Simulation summary

Compound	Symmetry	Case	Theory	Remark	Result
Pd₃Ni₅Ge₄	Pm, No. 6	Cu dopant on a Pd site (site 1 of 3), 1 out of 6	PET-MAD-S 1.6 (machine-learned potential)	-	substitution energy 0.92 eV
BaPdO₃	P6₃mc, No. 186	-	vdW-DF-cx	doubtful: it includes the strain energy of another functional's geometry	energy of formation -1.72 eV/atom